TiCrAs2 (P-3m1)
functional: r²SCAN
size of the Cr NMR quadrupolar coupling CQ: 7.19 MHz
highest nuclear quadrupole resonance frequency of chromium: 3.73 MHz
As-site Vzz: 1.84 ×10²¹ V/m²
As-site field-gradient asymmetry parameter: 0.80
size of the As NMR quadrupolar coupling CQ: 13.8 MHz
highest nuclear quadrupole resonance frequency of arsenic: 7.62 MHz

Sc4MgCo (F-43m)
functional: r²SCAN
size of the Co NMR quadrupolar coupling CQ: 71.6 MHz
highest nuclear quadrupole resonance frequency of cobalt: 15.3 MHz

CaCu (R-3m)
functional: r2SCAN+rVV10
size of the Cu NMR quadrupolar coupling CQ: 22.6 MHz
highest nuclear quadrupole resonance frequency of copper: 11.3 MHz

Pd2ZnIn2 (P-3m1)
functional: r²SCAN
size of the Zn NMR quadrupolar coupling CQ: 20.1 MHz
highest nuclear quadrupole resonance frequency of zinc: 6.03 MHz
In-site Vzz: -11.2 ×10²¹ V/m²
In-site field-gradient asymmetry parameter: 0.00
size of the In NMR quadrupolar coupling CQ: 208 MHz
highest nuclear quadrupole resonance frequency of indium: 34.7 MHz